First-principles data

binary-encounter-Bethe (BEB) theory on G0W0 levels//ωB97X-D3(BJ) gives gaseous CHCl=CHCl (name: (Z)-1,2-dichloroethylene) (remark: this method missed its lab check) a maximum total electron-impact ionization cross section of 11.4 Å².